Computed values

Q: What does DFT-HSE06 give for a Fe$_\text{Ag}$ center in wurtzite-stannite Ag$_2$HgSnSe$_4$ (1 in every 8 substituted)?
A: The net magnetic moment of the simulation cell (spin only) is 5 μB and the max. atomic spin moment m$_s$ is 3.762 μB.

Q: What does HISS give for a V$_\text{Ga}^{0}$ center (site 6 of 7) in Ga$_7$P$_2$As$_2$Sb$_3$ (space group Cm, No. 8) (42-atom supercell) (remark: doubtful)?
A: The net magnetic moment of the simulation cell (spin only) is 0.500 μB and the max. atomic spin moment m$_s$ is 0.045 μB.

Q: What does BLYP give for a Bi$_\text{Te}$ center in CdHg$_2$SeTe$_2$ (space group I-4m2, No. 119) (1 in every 10 substituted) (remark: doubtful)?
A: The net magnetic moment of the simulation cell (spin only) is 0.001 μB and the max. atomic spin moment m$_s$ is 0.000 μB.

Task: estimate the DFT-PBEsol result for a neutral Cu interstitial in Zn2Cr3AlSe8 (space group R-3m) (28-atom cell) (remark: doubtful: the moment doesn't fit the electron count, so bands are partly filled on this k-mesh).
Answer: net magnetic moment of the simulation cell (spin only) 17.76 μB and max. atomic spin moment m$_s$ 2.834 μB

Task: estimate the r2SCAN+rVV10 result for Ta substituting for Pb in rock-salt PbSe (space group Fm-3m) (1 in 16) (remark: doubtful: the moment doesn't fit the electron count, so bands are partly filled on this k-mesh).
Answer: net magnetic moment of the simulation cell (spin only) 2 μB and max. atomic spin moment m$_s$ 1.380 μB

Q: What does DFT-r2SCAN give for a B$_\text{Pt}$ center in cooperite (platinum(II) sulfide) (1 in every 16 substituted)?
A: The net magnetic moment of the simulation cell (spin only) is 1 μB and the max. atomic spin moment m$_s$ is 0.381 μB.

Q: What does WC give for As substituting for O (2-fold site) in ZnWO4 (space group P2/c) (1 in 16)?
A: The net magnetic moment of the simulation cell (spin only) is 1 μB and the max. atomic spin moment m$_s$ is 0.575 μB.

Task: estimate the DFT-r2SCAN result for a Ba$_\text{La}$ center in LaNi$_2$O$_4$ (space group C2/c, No. 15) (1 in every 4 substituted).
Answer: net magnetic moment of the simulation cell (spin only) 5 μB and max. atomic spin moment m$_s$ 0.694 μB

Q: What does DFT-r2SCAN give for a V$_\text{Sr}^{0}$ center (5-fold site) in Sr$_3$In$_2$As$_4$ (space group C2/m, No. 12) (27-atom supercell) (remark: doubtful)?
A: The net magnetic moment of the simulation cell (spin only) is 0.429 μB and the max. atomic spin moment m$_s$ is 0.134 μB.

Q: What does DFT-r2SCAN give for a Ca$_\text{Ag}$ center in FrAg$_2$CuSe$_2$ (space group C2/m, No. 12) (1 in every 8 substituted)?
A: The net magnetic moment of the simulation cell (spin only) is 0.989 μB and the max. atomic spin moment m$_s$ is 0.155 μB.

Task: estimate the vdW-DF-C09 result for a N$_\text{O}$ center (site 2 of 2) in LaSi$_2$TaO$_8$ (space group I-4, No. 82) (1 in every 32 substituted).
Answer: net magnetic moment of the simulation cell (spin only) 1 μB and max. atomic spin moment m$_s$ 0.605 μB

Q: What does r2SCAN+D4 give for a V$_\text{Cd}^{0}$ center (site 2 of 3) in MgCd$_6$ZnSe$_8$ (space group P-42m, No. 111) (32-atom supercell) (remark: doubtful: the moment doesn't fit the electron count, so bands are partly filled on this k-mesh)?
A: The net magnetic moment of the simulation cell (spin only) is 1.422 μB and the max. atomic spin moment m$_s$ is 0.203 μB.

Task: estimate the vdW-DF-cx result for a V$_\text{Al}^{0}$ center (next to 1 As and 3 P) in InAl$_3$P$_3$As (space group C2, No. 5) (48-atom supercell).
Answer: net magnetic moment of the simulation cell (spin only) 0.995 μB and max. atomic spin moment m$_s$ 0.244 μB

Task: estimate the DFT-PBEsol result for a N$_\text{O}$ center (site 3 of 9) in K$_3$TaNb$_2$O$_9$ (space group Pm, No. 6) (1 in every 18 substituted).
Answer: net magnetic moment of the simulation cell (spin only) 1 μB and max. atomic spin moment m$_s$ 0.563 μB

Task: estimate the HSEsol result for an Al$_\text{Cu}$ center in copper(I) tetracyanoborate (space group P-43m, No. 215) (1 in every 4 substituted).
Answer: net magnetic moment of the simulation cell (spin only) 2 μB and max. atomic spin moment m$_s$ 0.083 μB

Q: What does r2SCAN+rVV10 give for a Cr$_\text{Zn}$ center (site 3 of 3) in 6H-zinc sulfide (1 in every 18 substituted)?
A: The net magnetic moment of the simulation cell (spin only) is 4 μB and the max. atomic spin moment m$_s$ is 3.450 μB.